First-principles data

r2SCAN+rVV10 gives ReTeSCl4 (space group I-4) an electron density of states mass of 7.2 m_e, an effective density of conduction states at 300 K of 4.8e+20 per cm³, a distance to the next conduction band of 0.00 eV, a hole mass of 18 m_e, a hole density of states mass of 15 m_e and an effective density of valence states at 300 K of 1.5e+21 per cm³.

r2SCAN+rVV10 gives Cs2CoPd2S4 (space group Fmmm) an electron density of states mass of 2.6 m_e, an effective density of conduction states at 300 K of 1.1e+20 per cm³, a distance to the next conduction band of its spin of 0.04 eV, a hole density of states mass of 13 m_e, an effective density of valence states at 300 K of 1.2e+21 per cm³ and a distance to the next valence band of its spin of 0.09 eV.